Crystal  Symmetry  System  Functional  Result
rhombohedral Lu₆MoO₁₂  -  -  r2SCANh  calculated band gap Eg 3.30 eV
MgZnSSe  P2/m  -  DFT (PBEsol)  density of electronic states g(E) within roughly 0.2 eV on either side of the Fermi level 0.177 states/eV per atom
BaNiBr₆  #166  -  PET-OMAD-S (machine-learned potential)  elastic stiffness coefficient c44 15.65 GPa; Poisson's ratio from the Hill-averaged bulk and shear moduli 0.308; polycrystalline longitudinal sound velocity 2.818 km/s; aggregate shear-wave velocity VS 1.483 km/s; Debye temperature from elastic constants 163.8 K
Mg2HgZnS4  I-42m  +2.25% shear strain between [100] and [001]  hybrid DFT (HSE06)  mean NN distance 2.403 Å; shortest Hg–X distance (X in the first shell) 2.565 Å; maximum distance from Hg to its first-shell neighbors 2.566 Å